DFT results

AgGeSiTe₄ in P4/nmm, No. 129 by r2SCAN+rVV10 => ρ 6.54 g/cm³, ΔE vs. competing phases 185 meV atom⁻¹, cohesive energy per atom 3.04 eV per atom, electronic density of states at the Fermi level N(EF) 0.56 per eV per atom
FeAlVO₅ in C2/c, No. 15 by r2SCAN+U => E_form -2.38 eV per atom
VMn in Pm-3m, (211) surface by r2SCAN => surface energy γ 2.45 J/m^2
A15 W₃Si by r2SCAN => atomic volume 14.8 A^3/atom